DFT results

| Compound | Space group | System | measured | Method | Result |
|---|---|---|---|---|---|
| LuAg2 | I4/mmm | - | - | r2SCAN+rVV10 | D_calc 10.98 g cm⁻³; decomposition energy (negative if stable) -54 meV/atom; cohesive energy (E_coh) 3.96 eV/atom; total DOS at the Fermi energy 0.32 per eV per atom |
| Ba18Sr35CaO54 | P1 | - | - | DFT (r2SCAN) | D_calc 5.38 g cm⁻³; decomposition energy (negative if stable) 23 meV/atom; cohesive energy (E_coh) 5.25 eV/atom |
| α-CaF2 | - | spin-unpolarized | CaF2 (CaF2 type, Fm-3m): density 3.18 g/cm³; CaF2 (Fm-3m): cohesive energy 1549 kJ/mol (atomization energy of the solid, per formula unit) | DFT (r2SCAN) | D_calc 3.22 g cm⁻³; cohesive energy (E_coh) 5.53 eV/atom |
| Na3Sr3GaP4 | P6_3mc | - | - | DFT (r2SCAN) | D_calc 3.11 g cm⁻³; decomposition energy (negative if stable) -24 meV/atom; cohesive energy (E_coh) 3.23 eV/atom |
| K2CrO3 | Cmc2_1 | - | - | DFT (r2SCAN) | D_calc 2.72 g cm⁻³; decomposition energy (negative if stable) 54 meV/atom; cohesive energy (E_coh) 4.31 eV/atom |
| MgIn11W12O48 | Amm2 | - | - | r2SCAN+U | D_calc 8.16 g cm⁻³; decomposition energy (negative if stable) 15 meV/atom |
| Pr3Ni4Ga2 | C2/m | - | - | DFT (r2SCAN) | D_calc 7.68 g cm⁻³; decomposition energy (negative if stable) -4 meV/atom; total DOS at the Fermi energy 0.71 per eV per atom |
| CaGa2P2 | P6_3/mmc | - | density 3.853 g/cm³ (hexagonal, single crystal, 200 K, X-ray density) | r2SCAN+rVV10 | D_calc 3.87 g cm⁻³; decomposition energy (negative if stable) -35 meV/atom; cohesive energy (E_coh) 3.89 eV/atom |
| Ti3In | P2_1/m | - | - | DFT (r2SCAN) | D_calc 5.86 g cm⁻³; cohesive energy (E_coh) 4.30 eV/atom; total DOS at the Fermi energy 0.589 per eV per atom |
| vulcanite CuTe | Pmmn | - | density 7.09 g/cm³ (orthorhombic, 298 K) | rev-vdW-DF2 | D_calc 7.00 g cm⁻³; decomposition energy (negative if stable) -4 meV/atom; total DOS at the Fermi energy 0.38 per eV per atom |
| BaPtGe | P2_13 | - | - | DFT (r2SCAN) | D_calc 8.59 g cm⁻³; decomposition energy (negative if stable) -177 meV/atom; cohesive energy (E_coh) 4.89 eV/atom; total DOS at the Fermi energy 0.21 per eV per atom |
| GdMg2Rh | Cmcm | - | - | DFT (r2SCAN) | D_calc 5.93 g cm⁻³; decomposition energy (negative if stable) 23 meV/atom; cohesive energy (E_coh) 3.67 eV/atom; total DOS at the Fermi energy 0.53 per eV per atom |
| half-Heusler ZrRuSb | - | - | - | DFT (PBEsol) | D_calc 8.47 g cm⁻³; decomposition energy (negative if stable) 93 meV/atom; total DOS at the Fermi energy 1.42 per eV per atom |
| Ti4CN3 | I4/mmm | - | - | DFT (r2SCAN) | D_calc 5.29 g cm⁻³; decomposition energy (negative if stable) -3 meV/atom; cohesive energy (E_coh) 6.82 eV/atom; total DOS at the Fermi energy 0.31 per eV per atom |
| Cu3IO4 | Fm-3m | - | - | DFT (r2SCAN) | D_calc 6.33 g cm⁻³; decomposition energy (negative if stable) 34 meV/atom; cohesive energy (E_coh) 3.63 eV/atom |
| Li16BeFe8B7O32 | C2 | - | - | hybrid DFT (HSE06) | D_calc 3.18 g cm⁻³; decomposition energy (negative if stable) 59 meV/atom |
| Heusler UNi2Sn | - | - | - | DFT (r2SCAN) | D_calc 11.54 g cm⁻³; decomposition energy (negative if stable) 45 meV/atom; cohesive energy (E_coh) 4.77 eV/atom; total DOS at the Fermi energy 1.26 per eV per atom |
| Fe3Al4 | I4/mmm | - | - | DFT (r2SCAN) | D_calc 5.14 g cm⁻³; decomposition energy (negative if stable) 55 meV/atom; cohesive energy (E_coh) 4.25 eV/atom; total DOS at the Fermi energy 0.38 per eV per atom |
| LiSrCa2 | P4mm | - | - | DFT (r2SCAN) | D_calc 1.77 g cm⁻³; decomposition energy (negative if stable) 28 meV/atom; cohesive energy (E_coh) 1.87 eV/atom; total DOS at the Fermi energy 1.00 per eV per atom |
| Ca2Hg | Pnma | - | - | DFT (r2SCAN) | D_calc 4.99 g cm⁻³; decomposition energy (negative if stable) -13 meV/atom; cohesive energy (E_coh) 2.00 eV/atom; total DOS at the Fermi energy 0.79 per eV per atom |
| TiCu3Al | Cmcm | - | - | DFT (r2SCAN) | D_calc 6.79 g cm⁻³; decomposition energy (negative if stable) 19 meV/atom; cohesive energy (E_coh) 4.24 eV/atom; total DOS at the Fermi energy 0.43 per eV per atom |
| Tb3NiSi2 | Pnma | - | - | DFT (r2SCAN) | D_calc 7.46 g cm⁻³; decomposition energy (negative if stable) -32 meV/atom; total DOS at the Fermi energy 0.39 per eV per atom |
| K2Cd(SeO4)2·2H2O | P-1 | - | - | DFT (r2SCAN) | D_calc 3.42 g cm⁻³; decomposition energy (negative if stable) -13 meV/atom; cohesive energy (E_coh) 3.63 eV/atom |
| rhombohedral Sb2Se3 | - | - | Sb2Se3 (orthorhombic, Pnma): density 5.84 g/cm³ | r2SCAN+D4 | D_calc 5.83 g cm⁻³; decomposition energy (negative if stable) 19 meV/atom |
| Mn3Pd5Sn2 | R-3m | - | - | r2SCAN+rVV10 | D_calc 9.79 g cm⁻³; decomposition energy (negative if stable) 17 meV/atom; cohesive energy (E_coh) 4.49 eV/atom; total DOS at the Fermi energy 0.40 per eV per atom |
| TiN | P63/mmc | no spin | TiN (NaCl type, Fm-3m): cohesive energy 6.6 eV per atom; TiN (cubic, Fm-3m): density 5.44 g/cm³ (theoretical (X-ray) density) | DFT (r2SCAN) | D_calc 5.38 g cm⁻³; cohesive energy (E_coh) 6.64 eV/atom; total DOS at the Fermi energy 0.322 per eV per atom |
| LiRh2Sb | Fm-3m | - | - | DFT (r2SCAN) | D_calc 9.62 g cm⁻³; decomposition energy (negative if stable) -94 meV/atom; cohesive energy (E_coh) 4.37 eV/atom; total DOS at the Fermi energy 0.43 per eV per atom |
| Ra7Mn6O19 | C2/m | - | - | DFT (r2SCAN) | D_calc 8.08 g cm⁻³; decomposition energy (negative if stable) 16 meV/atom; cohesive energy (E_coh) 5.17 eV/atom |
| Zr4Co7Ga6 | Im-3m | - | - | DFT (r2SCAN) | D_calc 7.98 g cm⁻³; decomposition energy (negative if stable) 59 meV/atom; cohesive energy (E_coh) 4.68 eV/atom; total DOS at the Fermi energy 0.55 per eV per atom |
| Ti2Ge | I4/mmm | - | - | r2SCAN+rVV10 | D_calc 5.77 g cm⁻³; decomposition energy (negative if stable) 24 meV/atom; cohesive energy (E_coh) 5.30 eV/atom; total DOS at the Fermi energy 0.68 per eV per atom |
| Sr3Ir | P-31m | - | - | r2SCAN+rVV10 | D_calc 4.47 g cm⁻³; decomposition energy (negative if stable) 103 meV/atom; cohesive energy (E_coh) 3.43 eV/atom; total DOS at the Fermi energy 0.51 per eV per atom |
| BaIrZn3 | Imma | - | - | r2SCAN+rVV10 | D_calc 7.89 g cm⁻³; decomposition energy (negative if stable) -76 meV/atom; cohesive energy (E_coh) 3.35 eV/atom; total DOS at the Fermi energy 0.36 per eV per atom |